Simulation summary

At the r²SCAN+rVV10 level, K2TeI2Cl4 (I4/m) shows a min. optical phonon freq. (Γ point) of 31 1/cm and an ω_max(Γ) with LO–TO splitting of 278 1/cm.
At the a learned potential, at 300 K with vibrations, on a structure that the potential relaxed and DFT didn't level, Li3BiTe3 (R-3) shows a vibrationally corrected equilibrium volume at 300 K (machine learning interatomic potential) of 28.94 Å3/atom.
According to r2SCAN, NaNbTeS (R3m) has a net spin moment of 0.0 μB per atom.
According to r²SCAN, of the electrons alone, at long wavelengths, NaLiSO4 (P212121) has a refractive index of 1.486 and a n_max − n_min of 0.040. As measured, NaLiSO4 (trigonal 3m, P31c) has a refractive index of 1.495 (along c).